DFT results

polar orthorhombic (Pca21) HfO2 with Ce on 25% of the cation sites, stress-free, one quasi-random Hf24Ce8O64 cell, uniform polarization reversal with oxygen crossing the cation planes, through Pbcm by r²SCAN+rVV10 (remark: this method missed its lab check; real films switch at far lower fields) => intrinsic coercive field from the path's steepest slope (forward) 14.4 MV/cm, intrinsic coercive field from the path's steepest slope (backward) 14.2 MV/cm
gas-phase reaction InCl2(PH3)⁻ → InCl(PH3) + Cl⁻ by ωB97M-V//ωB97X-D3(BJ) (remark: not checked against measurements) => dissociation energy at 0 K 1.58 eV